indium gallium zinc oxide, O recoil, layered, ordered Ga/Zn sites, lattice constants b < a < c, 2 Ga + 2 Zn neighbours, 182 atoms, T = 0 K, PKA direction [1 -0.3 -0.75], 42° from the nearest bond direction, impact parameter 0.3 Å on the O atom 2.6 Å along the path, single run with E_PKA = 24.8 eV | r2SCAN molecular dynamics | final PKA displacement 0.1 Å